Relaxed structures from a DFT study of Sn on Ga's site next to interstitial N in GaN (P63mc)

They can include metastable forms and reference structures, such as a clean host or a free molecule. Learned potentials proposed many of the starting structures, and made any amorphous part.

A periodic cell (Ga149N151Sn, charge +2, net moment 2 μB), relaxed in r2SCAN:
301
Lattice="15.919 0 0 -7.9595 13.7863 0 0 0 15.5531" pbc="T T T"
Ga 12.666 1.853 0.011
Ga -1.639 4.648 0.011
Ga 1.625 4.638 0.014
Ga 4.784 4.6 0.001
Ga 7.955 4.601 -0.001
Ga 11.124 4.606 0.003
Ga -0.001 7.364 0.002
Ga 6.368 7.352 0
Ga 9.544 7.353 -0.001
Ga 1.593 10.109 -0.001
Ga 7.959 10.1 0.001
Ga 6.347 12.817 0.014
Ga 3.174 12.862 0.002
N 0.442 1.583 1.63
N 3.277 1.834 1.942
N 6.394 1.847 1.945
N 9.52 1.851 1.948
N -3.21 7.373 1.948
N -4.77 10.083 1.945
N -6.318 12.788 1.941
N 12.634 1.854 1.96
N 1.578 4.597 1.968
N 4.762 4.595 1.954
N 7.948 4.604 1.951
N 11.123 4.607 1.956
N -1.656 4.674 1.96
N -0.003 7.355 1.959
N 3.188 7.357 1.951
N 6.362 7.355 1.952
N 9.538 7.358 1.951
N -1.589 10.105 1.951
N 1.594 10.108 1.952
N 4.774 10.104 1.951
N 7.953 10.122 1.954
N -3.168 12.858 1.951
N 0.005 12.867 1.951
N 3.18 12.868 1.959
N 6.359 12.878 1.968
N -0.476 2.113 2.319
Ga 4.856 0.905 2.601
Ga 7.958 0.915 2.598
Ga 11.058 0.914 2.609
Ga 3.187 3.672 2.611
Ga 6.365 3.682 2.593
Ga 9.531 3.686 2.596
Ga 12.696 3.699 2.617
Ga 4.777 6.435 2.596
Ga 7.951 6.438 2.594
Ga 11.125 6.446 2.596
Ga -1.63 6.509 2.609
Ga 1.606 6.471 2.605
Ga -3.181 9.194 2.598
Ga 0.004 9.199 2.597
Ga 3.182 9.192 2.597
Ga 6.367 9.188 2.596
Ga 9.545 9.19 2.593
Ga -4.724 11.885 2.601
Ga -1.575 11.938 2.593
Ga 1.587 11.941 2.597
Ga 4.75 11.917 2.605
Ga 7.964 11.947 2.611
Ga 1.886 0.749 2.651
Ga 14.023 0.815 2.74
Ga -0.062 3.992 2.74
N 1.593 0.918 4.534
N 4.776 0.918 4.548
N 7.953 0.917 4.547
N 6.363 3.677 4.543
N 9.543 3.678 4.547
N 4.772 6.435 4.545
N 7.954 6.436 4.545
N 11.137 6.44 4.547
N -3.185 9.197 4.547
N -0.001 9.193 4.546
N 3.181 9.192 4.546
N 6.364 9.193 4.545
N 9.549 9.195 4.543
N -4.775 11.948 4.548
N -1.59 11.947 4.543
N 1.59 11.947 4.546
N 11.127 0.92 4.557
N 14.276 0.9 4.626
N -0.009 3.73 4.626
N 3.175 3.677 4.556
N 12.728 3.68 4.564
N -1.602 6.447 4.557
N 1.591 6.44 4.553
N 4.77 11.945 4.553
N 7.955 11.955 4.556
Ga -0.016 1.847 5.169
Ga 3.196 1.845 5.205
Ga 6.37 1.843 5.191
Ga 9.533 1.844 5.196
Ga 12.689 1.855 5.241
Ga -1.63 4.626 5.241
Ga 1.613 4.62 5.232
Ga 4.78 4.601 5.187
Ga 7.952 4.601 5.187
Ga 11.124 4.607 5.193
Ga -3.198 7.365 5.196
Ga -0.003 7.362 5.195
Ga 3.188 7.36 5.192
Ga 6.365 7.354 5.187
Ga 9.543 7.356 5.187
Ga -4.779 10.105 5.191
Ga -1.592 10.111 5.189
Ga 1.59 10.111 5.19
Ga 4.771 10.103 5.192
Ga 7.957 10.103 5.187
Ga 6.356 12.837 5.232
Ga -6.368 12.853 5.205
Ga -3.176 12.863 5.188
Ga -0.001 12.866 5.189
Ga 3.174 12.864 5.195
N -0.003 1.839 7.128
N 3.181 1.837 7.147
N 6.367 1.841 7.138
N 9.546 1.842 7.143
N 4.776 4.598 7.135
N 7.955 4.598 7.137
N 11.134 4.6 7.141
N -3.19 7.355 7.143
N -0.002 7.355 7.143
N 3.183 7.354 7.14
N 6.365 7.354 7.138
N 9.547 7.354 7.137
N -4.779 10.108 7.138
N -1.593 10.11 7.138
N 1.591 10.11 7.14
N 4.774 10.109 7.14
N 7.957 10.108 7.135
N -6.369 12.87 7.147
N -3.181 12.865 7.134
N 0 12.868 7.138
N 3.181 12.867 7.143
N 12.724 1.844 7.175
N -1.603 4.602 7.175
N 1.593 4.601 7.168
N 6.363 12.863 7.168
Ga 1.587 0.922 7.782
Ga 4.783 0.914 7.771
Ga 7.956 0.918 7.778
Ga 11.127 0.914 7.789
Ga 14.325 0.921 7.786
Ga -0.003 3.676 7.786
Ga 3.193 3.682 7.78
Ga 6.368 3.679 7.777
Ga 9.543 3.68 7.781
Ga 12.716 3.687 7.795
Ga 1.592 6.447 7.786
Ga 4.776 6.436 7.779
Ga 7.956 6.435 7.778
Ga 11.136 6.439 7.781
Ga -1.596 6.45 7.789
Ga -3.184 9.194 7.778
Ga -0.001 9.195 7.78
Ga 3.181 9.192 7.78
Ga 6.365 9.189 7.779
Ga 9.549 9.189 7.777
Ga -4.768 11.944 7.771
Ga -1.589 11.946 7.777
Ga 1.588 11.946 7.78
Ga 4.763 11.941 7.786
Ga 7.959 11.937 7.78
N 1.592 0.919 9.748
N 4.787 0.914 9.719
N 7.961 0.917 9.728
N 11.135 0.915 9.735
N 3.192 3.682 9.725
N 6.368 3.677 9.729
N 9.548 3.678 9.732
N 12.724 3.682 9.739
N -1.593 6.443 9.735
N 1.592 6.442 9.734
N 4.775 6.435 9.731
N 7.958 6.434 9.73
N 11.14 6.435 9.732
N -3.182 9.191 9.728
N 0.001 9.192 9.731
N 3.183 9.191 9.731
N 6.366 9.19 9.731
N 9.55 9.19 9.729
N -4.766 11.941 9.719
N -1.588 11.946 9.727
N 1.592 11.946 9.731
N 4.768 11.944 9.734
N 7.958 11.938 9.725
N 14.33 0.922 9.753
N -0.001 3.672 9.753
Ga 3.21 1.846 10.335
Ga 1.607 4.607 10.348
Ga -6.362 12.84 10.335
Ga 6.365 12.848 10.348
Ga 0.002 1.837 10.377
Ga 6.375 1.84 10.361
Ga 9.545 1.841 10.368
Ga 12.716 1.845 10.352
Ga -1.608 4.608 10.352
Ga 4.784 4.601 10.368
Ga 7.957 4.598 10.368
Ga 11.131 4.602 10.374
Ga -3.19 7.357 10.368
Ga 0 7.359 10.371
Ga 3.188 7.357 10.369
Ga 6.368 7.352 10.368
Ga 9.548 7.353 10.368
Ga -4.774 10.102 10.361
Ga -1.59 10.109 10.366
Ga 1.592 10.11 10.369
Ga 4.774 10.104 10.369
Ga 7.959 10.1 10.368
Ga -3.176 12.863 10.359
Ga 0.001 12.866 10.366
Ga 3.178 12.863 10.371
N 6.382 1.842 12.313
N 9.548 1.842 12.32
N 12.71 1.849 12.308
N 3.23 1.851 12.284
N -1.614 4.612 12.308
N 1.614 4.611 12.305
N 4.78 4.598 12.324
N 7.959 4.598 12.321
N 11.138 4.598 12.328
N -3.189 7.353 12.32
N 0.002 7.352 12.326
N 3.189 7.355 12.323
N 6.368 7.352 12.321
N 9.548 7.352 12.321
N -4.772 10.096 12.313
N -1.589 10.107 12.319
N 1.594 10.109 12.322
N 4.776 10.104 12.323
N 7.959 10.105 12.324
N -6.356 12.82 12.284
N 6.365 12.84 12.305
N -3.176 12.863 12.313
N 0.004 12.866 12.319
N 3.185 12.866 12.326
N 0.011 1.831 12.415
Ga 1.695 0.859 12.823
Ga 4.81 0.911 12.944
Ga 14.255 0.878 12.865
Ga 3.196 3.68 12.949
Ga -0.001 3.759 12.865
Ga -4.752 11.922 12.944
Ga 7.962 11.935 12.949
Ga 7.964 0.915 12.953
Ga 11.122 0.915 12.955
Ga 6.372 3.677 12.957
Ga 9.545 3.679 12.96
Ga 12.722 3.684 12.956
Ga 4.78 6.436 12.959
Ga 7.958 6.434 12.959
Ga 11.138 6.438 12.96
Ga -1.599 6.454 12.955
Ga 1.6 6.451 12.958
Ga -3.179 9.188 12.953
Ga 0.002 9.194 12.959
Ga 3.183 9.191 12.958
Ga 6.367 9.186 12.959
Ga 9.553 9.186 12.957
Ga -1.582 11.942 12.955
Ga 1.59 11.944 12.959
Ga 4.764 11.931 12.958
N 1.781 0.809 14.786
N 4.824 0.904 14.898
N 7.968 0.912 14.905
N 11.124 0.913 14.91
N 14.217 0.862 14.864
N 3.175 3.667 14.916
N 6.366 3.675 14.912
N 9.547 3.677 14.915
N 12.734 3.677 14.921
N -0.006 3.8 14.864
N 1.597 6.447 14.917
N 4.775 6.432 14.914
N 7.957 6.435 14.912
N 11.14 6.437 14.915
N -1.597 6.453 14.91
N -3.173 9.187 14.905
N 0.005 9.19 14.913
N 3.183 9.191 14.912
N 6.368 9.192 14.914
N 9.551 9.192 14.912
N -4.739 11.914 14.898
N -1.577 11.939 14.908
N 1.594 11.944 14.913
N 4.767 11.937 14.916
N 7.963 11.96 14.916
Sn 0.064 1.801 15.136
Ga 3.279 1.835 15.542
Ga 6.397 1.839 15.547
Ga 9.536 1.842 15.549
Ga -3.195 7.364 15.549
Ga -4.762 10.084 15.547
Ga -6.318 12.786 15.542
Ga -3.159 12.852 15.546
Ga 3.193 7.363 15.551
Ga -1.586 10.106 15.55
Ga 4.771 10.097 15.551
Ga 0.006 12.864 15.55

A periodic cell (Ga149N151Sn, charge +1, net moment 1 μB), relaxed in r2SCAN:
301
Lattice="15.919 0 0 -7.9595 13.7863 0 0 0 15.5531" pbc="T T T"
Ga 9.547 1.842 0
Ga 12.693 1.854 0.024
Ga 1.614 4.638 0.014
Ga 4.774 4.594 0
Ga 7.952 4.599 0
Ga 11.125 4.606 0.005
Ga -1.646 4.662 0.007
Ga -0.001 7.367 0
Ga 3.192 7.366 -0.001
Ga 6.365 7.351 0.001
Ga 9.543 7.353 0
Ga 1.598 10.113 0.001
Ga 4.778 10.108 0.002
Ga 7.96 10.104 0.003
Ga 6.366 12.846 0.025
Ga 0.012 12.866 -0.001
Ga 3.185 12.869 0.006
N 0.521 1.619 1.622
N 3.288 1.81 1.944
N 6.398 1.841 1.946
N -1.692 4.723 1.947
N -3.219 7.385 1.947
N -4.766 10.072 1.945
N -6.296 12.738 1.939
N 9.528 1.848 1.951
N 12.648 1.851 1.97
N 1.561 4.605 1.962
N 4.749 4.586 1.953
N 7.94 4.6 1.952
N 11.114 4.608 1.956
N -0.005 7.365 1.956
N 3.183 7.358 1.952
N 6.355 7.35 1.953
N 9.533 7.355 1.951
N -1.586 10.106 1.951
N 1.598 10.112 1.953
N 4.776 10.11 1.954
N 7.95 10.112 1.955
N -3.158 12.848 1.95
N 0.012 12.867 1.952
N 3.186 12.87 1.962
N 6.369 12.887 1.978
N -0.495 2.133 2.328
Ga 1.834 0.731 2.611
Ga 4.852 0.897 2.6
Ga 7.964 0.915 2.598
Ga 11.081 0.919 2.61
Ga 3.159 3.65 2.594
Ga 6.355 3.676 2.59
Ga 9.529 3.683 2.595
Ga 12.701 3.699 2.607
Ga 4.768 6.427 2.592
Ga 7.947 6.434 2.593
Ga 11.125 6.446 2.593
Ga -1.636 6.522 2.606
Ga 1.596 6.461 2.601
Ga -3.18 9.196 2.599
Ga 0.008 9.201 2.595
Ga 3.185 9.193 2.596
Ga 6.364 9.185 2.595
Ga 9.546 9.188 2.591
Ga -4.716 11.875 2.602
Ga -1.568 11.938 2.593
Ga 1.596 11.944 2.597
Ga 4.767 11.932 2.607
Ga 7.97 11.945 2.606
Ga -0.106 3.946 2.68
Ga 14.105 0.853 2.759
N 1.588 0.905 4.52
N 4.778 0.912 4.549
N 7.952 0.916 4.549
N 3.167 3.67 4.545
N 6.358 3.674 4.542
N 9.539 3.677 4.548
N 4.768 6.43 4.544
N 7.951 6.434 4.545
N 11.135 6.439 4.546
N -3.185 9.197 4.55
N 0.001 9.195 4.547
N 3.18 9.19 4.547
N 6.362 9.188 4.547
N 9.548 9.191 4.543
N -1.587 11.945 4.545
N 1.591 11.947 4.549
N 11.12 0.919 4.561
N -0.019 3.733 4.603
N 12.724 3.678 4.561
N 1.588 6.441 4.55
N -1.605 6.454 4.557
N -4.77 11.942 4.552
N 4.767 11.939 4.557
N 7.952 11.948 4.556
N 14.256 0.883 4.668
Ga -0.026 1.845 5.136
Ga 3.182 1.835 5.185
Ga 6.366 1.839 5.189
Ga 9.533 1.842 5.196
Ga 12.687 1.851 5.243
Ga -1.627 4.624 5.225
Ga 1.597 4.612 5.209
Ga 4.768 4.593 5.178
Ga 7.948 4.597 5.185
Ga 11.125 4.604 5.188
Ga 6.361 7.349 5.186
Ga -3.199 7.364 5.196
Ga -0.004 7.361 5.191
Ga 3.183 7.356 5.188
Ga 9.541 7.353 5.185
Ga -4.779 10.104 5.192
Ga -1.591 10.111 5.189
Ga 1.591 10.111 5.189
Ga 4.77 10.101 5.192
Ga 7.956 10.102 5.185
Ga 6.353 12.832 5.239
Ga -6.37 12.853 5.196
Ga -3.177 12.86 5.187
Ga 0.001 12.866 5.189
Ga 3.177 12.865 5.196
N -0.003 1.84 7.114
N 3.18 1.834 7.134
N 6.367 1.84 7.137
N 9.544 1.841 7.145
N 4.773 4.596 7.13
N 7.953 4.597 7.137
N 11.131 4.601 7.14
N -3.192 7.356 7.144
N -0.003 7.356 7.141
N 3.182 7.354 7.139
N 6.362 7.352 7.138
N 9.544 7.353 7.137
N -4.78 10.106 7.139
N -1.592 10.109 7.139
N 1.592 10.11 7.141
N 4.773 10.107 7.143
N 7.956 10.104 7.136
N -6.369 12.865 7.142
N -3.18 12.863 7.135
N 0.001 12.867 7.14
N 3.182 12.867 7.146
N 12.718 1.847 7.18
N -1.606 4.604 7.166
N 1.591 4.6 7.154
N 6.363 12.854 7.177
Ga 1.583 0.922 7.768
Ga 4.779 0.915 7.765
Ga 7.955 0.918 7.779
Ga 11.127 0.915 7.792
Ga 14.326 0.922 7.773
Ga -0.005 3.674 7.771
Ga 3.186 3.678 7.768
Ga 6.363 3.678 7.775
Ga 9.542 3.679 7.78
Ga 12.716 3.688 7.793
Ga -1.597 6.448 7.783
Ga 1.59 6.442 7.779
Ga 4.773 6.432 7.775
Ga 7.954 6.434 7.777
Ga 11.134 6.437 7.78
Ga -3.185 9.194 7.778
Ga 0 9.194 7.779
Ga 3.182 9.19 7.781
Ga 6.364 9.187 7.779
Ga 9.547 9.187 7.777
Ga -4.77 11.944 7.768
Ga -1.589 11.946 7.777
Ga 1.59 11.947 7.781
Ga 4.765 11.94 7.791
Ga 7.96 11.935 7.78
N 1.593 0.918 9.733
N 4.786 0.914 9.714
N 7.961 0.918 9.73
N 11.136 0.916 9.74
N 14.33 0.922 9.74
N -0.002 3.676 9.737
N 3.19 3.682 9.716
N 6.366 3.677 9.727
N 9.547 3.678 9.733
N 12.724 3.683 9.737
N -1.593 6.445 9.731
N 1.592 6.442 9.728
N 4.774 6.434 9.729
N 7.956 6.434 9.73
N 11.139 6.435 9.731
N -3.181 9.192 9.728
N 0.002 9.193 9.73
N 3.184 9.192 9.733
N 6.366 9.19 9.732
N 9.55 9.189 9.729
N -4.765 11.941 9.716
N -1.587 11.947 9.727
N 1.593 11.948 9.733
N 4.77 11.945 9.739
N 7.958 11.937 9.726
Ga 3.205 1.845 10.33
Ga -1.606 4.608 10.347
Ga 1.603 4.605 10.343
Ga -6.362 12.844 10.333
Ga 0.003 1.839 10.366
Ga 6.373 1.839 10.361
Ga 9.547 1.841 10.371
Ga 12.724 1.844 10.354
Ga 4.779 4.598 10.366
Ga 7.956 4.597 10.368
Ga 11.132 4.601 10.374
Ga -3.19 7.357 10.366
Ga 0.001 7.359 10.368
Ga 3.186 7.356 10.368
Ga 6.366 7.352 10.368
Ga 9.547 7.353 10.369
Ga -4.775 10.104 10.361
Ga -1.59 10.11 10.366
Ga 1.593 10.111 10.37
Ga 4.775 10.107 10.373
Ga 7.959 10.102 10.37
Ga -3.177 12.864 10.357
Ga 0.002 12.867 10.368
Ga 3.181 12.865 10.376
Ga 6.367 12.857 10.351
N 6.382 1.841 12.313
N 9.553 1.843 12.323
N 12.722 1.848 12.309
N 3.228 1.85 12.278
N -1.614 4.615 12.3
N 1.612 4.612 12.298
N 4.777 4.597 12.321
N 7.957 4.597 12.321
N 11.138 4.599 12.327
N -3.191 7.356 12.316
N 0.003 7.356 12.321
N 3.189 7.358 12.321
N 6.366 7.353 12.322
N 9.547 7.352 12.322
N -4.773 10.098 12.312
N -1.587 10.109 12.318
N 1.596 10.112 12.323
N 4.779 10.11 12.326
N 7.959 10.106 12.325
N -6.356 12.823 12.279
N -3.175 12.864 12.311
N 0.007 12.867 12.32
N 3.189 12.869 12.33
N 6.37 12.853 12.308
N 0.017 1.839 12.375
Ga 1.68 0.867 12.828
Ga 4.805 0.913 12.945
Ga 14.284 0.896 12.888
Ga -0.003 3.75 12.867
Ga 3.19 3.677 12.948
Ga -4.754 11.927 12.944
Ga 7.967 0.917 12.956
Ga 11.135 0.92 12.961
Ga 6.369 3.676 12.957
Ga 9.546 3.679 12.962
Ga 12.726 3.683 12.957
Ga 1.599 6.449 12.956
Ga 4.777 6.435 12.96
Ga 7.957 6.434 12.96
Ga 11.139 6.438 12.961
Ga -1.598 6.455 12.951
Ga -3.179 9.191 12.953
Ga 0.004 9.196 12.959
Ga 3.186 9.194 12.961
Ga 6.368 9.187 12.962
Ga 9.553 9.188 12.958
Ga -1.581 11.945 12.955
Ga 1.596 11.948 12.963
Ga 4.775 11.942 12.964
Ga 7.964 11.941 12.952
N 1.786 0.799 14.769
N -0.018 3.826 14.843
N 4.826 0.903 14.897
N 7.974 0.914 14.907
N 11.139 0.92 14.914
N 14.257 0.889 14.871
N 3.169 3.664 14.912
N 6.363 3.674 14.912
N 9.545 3.679 14.915
N 12.73 3.681 14.918
N 4.772 6.43 14.914
N 7.954 6.434 14.912
N 11.139 6.439 14.914
N -1.6 6.468 14.901
N 1.598 6.453 14.913
N -3.172 9.192 14.903
N 0.009 9.196 14.912
N 3.189 9.197 14.914
N 6.368 9.191 14.916
N 9.552 9.192 14.913
N -4.734 11.912 14.895
N -1.572 11.942 14.908
N 1.603 11.949 14.915
N 4.782 11.95 14.922
N 7.965 11.957 14.915
Sn 0.108 1.839 15.242
Ga 3.268 1.826 15.549
Ga 6.397 1.836 15.549
Ga -4.761 10.087 15.548
Ga -6.317 12.789 15.545
Ga -3.158 12.853 15.547
Ga -3.196 7.37 15.55
Ga -1.584 10.108 15.55

A periodic cell (Ga149N151Sn), relaxed in r2SCAN:
301
Lattice="15.919 0 0 -7.9595 13.7863 0 0 0 15.5531" pbc="T T T"
Ga 3.225 1.834 0.024
Ga 12.693 1.834 0.024
Ga 4.776 4.597 0.006
Ga 7.959 4.597 0.002
Ga 11.142 4.597 0.006
Ga -1.622 4.654 0.02
Ga 1.62 4.654 0.02
Ga -3.191 7.369 0
Ga -0.001 7.371 0
Ga 3.189 7.369 0
Ga 6.367 7.35 0.001
Ga 9.55 7.35 0.001
Ga -4.771 10.102 -0.001
Ga -1.592 10.115 -0.001
Ga 1.591 10.115 -0.001
Ga 4.77 10.102 -0.001
Ga 7.959 10.102 0.004
Ga -6.346 12.826 0.002
Ga 6.345 12.826 0.002
Ga -3.175 12.867 0.001
Ga -0.001 12.87 0
Ga 3.174 12.867 0.001
N 6.408 1.848 1.948
N 9.51 1.848 1.948
N -0.784 2.107 1.874
N 0.783 2.108 1.874
N 3.345 1.832 1.96
N 12.573 1.832 1.96
N 4.776 4.603 1.955
N 7.959 4.603 1.953
N 11.142 4.603 1.955
N -1.627 4.717 1.954
N 1.625 4.717 1.954
N -3.205 7.388 1.95
N -0.001 7.392 1.953
N 3.204 7.389 1.95
N 6.37 7.356 1.953
N 9.548 7.356 1.953
N -4.777 10.104 1.951
N -1.595 10.116 1.952
N 1.593 10.116 1.952
N 4.776 10.104 1.951
N 7.959 10.113 1.956
N -6.346 12.832 1.956
N 6.345 12.831 1.956
N -3.171 12.859 1.957
N -0.001 12.868 1.954
N 3.169 12.859 1.957
Ga 4.865 0.909 2.609
Ga 7.959 0.918 2.6
Ga 11.053 0.909 2.609
Ga 3.162 3.676 2.578
Ga 6.367 3.682 2.59
Ga 9.551 3.682 2.59
Ga 12.756 3.675 2.578
Ga 0 3.793 2.601
Ga 4.775 6.438 2.589
Ga 7.959 6.436 2.591
Ga 11.143 6.438 2.589
Ga -1.608 6.504 2.6
Ga 1.606 6.504 2.6
Ga -3.187 9.204 2.597
Ga -0.001 9.212 2.595
Ga 3.186 9.204 2.597
Ga 6.368 9.19 2.593
Ga 9.55 9.19 2.593
Ga -4.753 11.922 2.6
Ga -1.585 11.944 2.596
Ga 1.583 11.944 2.596
Ga 4.751 11.922 2.6
Ga 7.959 11.95 2.606
Ga 1.824 0.833 2.668
Ga 14.094 0.833 2.668
N -0.001 3.683 4.541
N 3.179 3.671 4.541
N 6.368 3.676 4.545
N 9.55 3.676 4.545
N 12.739 3.671 4.541
N 4.773 6.435 4.544
N 7.959 6.434 4.545
N 11.144 6.435 4.544
N -3.183 9.194 4.549
N -0.001 9.199 4.548
N 3.181 9.194 4.549
N 6.365 9.188 4.546
N 9.552 9.188 4.546
N -1.589 11.947 4.549
N 1.588 11.947 4.549
N 1.621 0.886 4.589
N 4.793 0.912 4.561
N 7.959 0.917 4.553
N 11.125 0.912 4.561
N 14.297 0.886 4.589
N -1.593 6.449 4.554
N 1.591 6.449 4.554
N -4.769 11.94 4.552
N 4.768 11.94 4.552
N 7.959 11.943 4.557
Ga -0.001 1.829 5.141
Ga 3.202 1.841 5.2
Ga 6.375 1.842 5.195
Ga 9.543 1.842 5.195
Ga 12.716 1.841 5.2
Ga -1.595 4.601 5.177
Ga 1.594 4.601 5.177
Ga 4.772 4.595 5.175
Ga 7.959 4.596 5.183
Ga 11.146 4.595 5.175
Ga 6.366 7.349 5.184
Ga 9.552 7.349 5.184
Ga -3.187 7.356 5.189
Ga -0.001 7.362 5.19
Ga 3.186 7.356 5.189
Ga -4.775 10.103 5.19
Ga -1.592 10.111 5.189
Ga 1.59 10.111 5.189
Ga 4.773 10.103 5.19
Ga 7.959 10.1 5.186
Ga -6.363 12.842 5.212
Ga 6.361 12.842 5.212
Ga -3.178 12.863 5.193
Ga -0.001 12.867 5.19
Ga 3.177 12.863 5.193
N -0.001 1.834 7.113
N 3.189 1.838 7.148
N 6.37 1.84 7.145
N 9.548 1.84 7.145
N 12.729 1.838 7.148
N -1.593 4.597 7.133
N 1.592 4.597 7.133
N 4.776 4.596 7.131
N 7.959 4.596 7.137
N 11.141 4.596 7.131
N -3.187 7.353 7.14
N -0.001 7.357 7.141
N 3.186 7.353 7.14
N 6.367 7.35 7.137
N 9.55 7.35 7.137
N -4.777 10.106 7.141
N -1.593 10.11 7.141
N 1.591 10.11 7.141
N 4.775 10.106 7.141
N 7.959 10.102 7.138
N -3.183 12.864 7.144
N -0.001 12.867 7.142
N 3.182 12.864 7.144
N -6.367 12.856 7.157
N 6.366 12.856 7.157
Ga 1.589 0.919 7.767
Ga 4.78 0.917 7.779
Ga 7.959 0.919 7.782
Ga 11.138 0.917 7.779
Ga 14.329 0.919 7.767
Ga -0.001 3.671 7.761
Ga 3.186 3.68 7.77
Ga 6.367 3.679 7.776
Ga 9.551 3.679 7.776
Ga 12.732 3.68 7.77
Ga -1.593 6.435 7.77
Ga 1.591 6.435 7.77
Ga 4.776 6.431 7.775
Ga 7.959 6.432 7.776
Ga 11.142 6.431 7.775
Ga -3.184 9.189 7.779
Ga -0.001 9.192 7.779
Ga 3.182 9.189 7.779
Ga 6.367 9.186 7.778
Ga 9.551 9.186 7.778
Ga -4.771 11.941 7.782
Ga -1.591 11.947 7.78
Ga 1.589 11.947 7.78
Ga 4.769 11.941 7.782
Ga 7.959 11.935 7.782
N 1.59 0.918 9.728
N 4.78 0.917 9.729
N 7.959 0.919 9.732
N 11.138 0.917 9.729
N 14.327 0.918 9.728
N -0.001 3.676 9.723
N 3.187 3.679 9.721
N 6.367 3.678 9.73
N 9.551 3.678 9.73
N 12.731 3.679 9.721
N -1.593 6.438 9.722
N 1.592 6.438 9.722
N 4.776 6.432 9.728
N 7.959 6.433 9.729
N 11.142 6.432 9.728
N -3.184 9.191 9.73
N -0.001 9.193 9.73
N 3.182 9.191 9.73
N 6.367 9.188 9.731
N 9.551 9.188 9.731
N -4.771 11.943 9.73
N -1.591 11.948 9.731
N 1.59 11.948 9.731
N 4.769 11.943 9.73
N 7.959 11.938 9.729
Ga -0.001 1.84 10.362
Ga 3.19 1.842 10.352
Ga 6.369 1.84 10.367
Ga 9.549 1.84 10.367
Ga 12.728 1.842 10.352
Ga -1.599 4.601 10.35
Ga 1.598 4.601 10.35
Ga 4.776 4.596 10.37
Ga 7.959 4.596 10.369
Ga 11.142 4.596 10.37
Ga 6.367 7.35 10.369
Ga 9.551 7.35 10.369
Ga -3.186 7.353 10.364
Ga -0.001 7.355 10.362
Ga 3.185 7.353 10.364
Ga -4.776 10.106 10.369
Ga -1.592 10.11 10.368
Ga 1.591 10.11 10.368
Ga 4.775 10.106 10.369
Ga 7.959 10.103 10.371
Ga -6.367 12.857 10.351
Ga -3.182 12.866 10.368
Ga -0.001 12.867 10.369
Ga 3.181 12.866 10.368
Ga 6.366 12.857 10.351
N -0.001 1.843 12.337
N 3.196 1.844 12.303
N 6.37 1.841 12.318
N 9.548 1.841 12.318
N 12.722 1.844 12.303
N -1.606 4.609 12.301
N 1.605 4.609 12.301
N 4.774 4.595 12.323
N 7.959 4.596 12.322
N 11.144 4.595 12.323
N -3.189 7.357 12.315
N -0.001 7.357 12.314
N 3.188 7.357 12.315
N 6.367 7.351 12.322
N 9.551 7.351 12.322
N -4.777 10.106 12.32
N -1.593 10.112 12.32
N 1.592 10.112 12.32
N 4.776 10.106 12.32
N 7.959 10.105 12.324
N -6.367 12.848 12.301
N 6.365 12.848 12.301
N -3.184 12.867 12.319
N -0.001 12.868 12.32
N 3.182 12.867 12.319
Ga 1.62 0.898 12.9
Ga 14.297 0.898 12.9
Ga -0.001 3.72 12.901
Ga 4.783 0.919 12.956
Ga 7.959 0.919 12.957
Ga 11.135 0.919 12.956
Ga 3.182 3.677 12.961
Ga 6.367 3.677 12.961
Ga 9.55 3.677 12.961
Ga 12.735 3.677 12.961
Ga -1.596 6.447 12.953
Ga 1.594 6.447 12.953
Ga 4.774 6.434 12.961
Ga 7.959 6.433 12.961
Ga 11.143 6.434 12.961
Ga -3.184 9.192 12.957
Ga -0.001 9.195 12.958
Ga 3.182 9.192 12.957
Ga 6.366 9.187 12.962
Ga 9.552 9.187 12.962
Ga -4.771 11.942 12.955
Ga -1.591 11.949 12.96
Ga 1.59 11.949 12.96
Ga 4.769 11.942 12.955
Ga 7.959 11.943 12.955
N 1.678 0.853 14.845
N 14.24 0.853 14.845
N 4.795 0.913 14.903
N 7.959 0.917 14.906
N 11.122 0.913 14.903
N 3.174 3.672 14.919
N 6.367 3.678 14.914
N 9.551 3.678 14.914
N 12.743 3.672 14.919
N -0.001 3.815 14.851
N 4.773 6.435 14.914
N 7.959 6.434 14.913
N 11.144 6.435 14.914
N -1.599 6.47 14.9
N 1.598 6.47 14.9
N -3.183 9.198 14.908
N -0.001 9.204 14.909
N 3.181 9.198 14.908
N 6.366 9.189 14.915
N 9.551 9.189 14.915
N -4.76 11.934 14.909
N -1.589 11.949 14.912
N 1.587 11.949 14.912
N 4.759 11.934 14.909
N 7.959 11.946 14.915
Sn -0.001 1.878 15.513
Ga 6.378 1.839 15.551
Ga 9.54 1.839 15.551
